Calculated properties

When vacant O site in amorphous In–Ga–Zn oxide (In:Ga:Zn = 10:1:1) (177-atom supercell, sample 3, E_F at the CBM, referenced to ½O2) is calculated with DD-PBE0 (remark: a learned potential made the glass; not checked against measurements; corrected for the glass's own relaxation), the site-minimum formation energy, charge +2 is 1.37 eV.